Computed values

Compound; Symmetry; Case; Functional; Remark; Result
Fe2Co2Ni5Au3; Cm, no. 8; -; DFT-HSE06; -; "mean density of states in a window of roughly ±0.4 eV centred on EF 0.295 states/eV per atom; electron spin polarization in an energy window around EF -30.42 %; maximum local spin moment 3.458 μ_B"
CaPtAl4; Cmcm; (110) surface, 12.1 Å film; HISS; doubtful: the cells may differ in a second way, such as a distortion that only some of them made, so their differences needn't come from the stated change; work function Φ 3.7 eV
Au5Cu4Ge; P4/mmm; (101) surface, 9.2 Å film; vdW-DF; doubtful; mean density of states in a window of roughly ±0.2 eV centred on EF 0.289 states/eV per atom
Pb4SnSe4Te; Cm, no. 8; (010)-oriented surface, t_film = 4.3 Å; DFT-PBEsol; -; ionization potential (IP) 4.7 eV
Y3RhIn2Al3; P-62m, no. 189; (10-10)-oriented surface, t_film = 18.5 Å; DFT (LDA); -; theoretical bandgap energy 0.0 eV
Y3PdZn3Si2; P31m; neutral Y vacancy, 27-atom cell, from the pure elements; DFT-HSE06; doubtful: it includes the strain energy of another functional's geometry; defect formation enthalpy ΔHf 4.0 eV
InGa3AsSb3; Pmm2, no. 25; neutral antisite arsenic on the antimony sublattice (site 3 of 3), vs. pure elements, 32 atoms/cell; DFT (LDA); doubtful: it includes the strain energy of another functional's geometry; defect formation enthalpy ΔHf -0.2 eV
ZrRuAl; P31m, no. 157; zinc on the aluminum site, 1/9 substitution; DFT-r2SCAN; -; substitution energy 0.8 eV